First-principles data

tetragonal Pd$_4$AuZn$_5$ (No. 123) by HSE → theoretical energy gap 0.00 eV
Ag2AlF5 (Immm) by SOGGA → theoretical energy gap 1.45 eV
Pb4STeSe2 (No. 123) by HSE → theoretical energy gap 0.62 eV
tetragonal In$_3$Ga$_2$P$_5$ (No. 119) by HSE → theoretical energy gap 1.76 eV
monoclinic Au$_5$Zn$_2$ (No. 15), (110) surface, 9.1 Å thick layer by HSE → theoretical energy gap 0.00 eV
trigonal Nb$_6$CN$_2$ (No. 162), (10$\bar{1}$0) surface, 9.2 Å thick layer by r²SCAN+SOC → theoretical energy gap 0.00 eV
CoPt2Rh12 (I4/m) by HSE12s → theoretical energy gap 0.00 eV
monoclinic bismuth diselenide (BiSe$_2$) (No. 12) by LAK → theoretical energy gap 1.28 eV
monoclinic Hg$_2$SeS (No. 11) by mBJ → theoretical energy gap 1.88 eV
Sr2Ca (I4/mmm), (110) surface, 11.6 Å film by HSE12 → theoretical energy gap 0.00 eV
monoclinic La$_3$NTeSe (No. 11), (010) surface, 8.4 Å thick layer by r²SCAN+SOC → theoretical energy gap 0.00 eV
gadolinium phosphide (GdP), (001)-cut slab, about 8 Å thick, with zirconium in place of the outermost gadolinium by HSE → theoretical energy gap 0.00 eV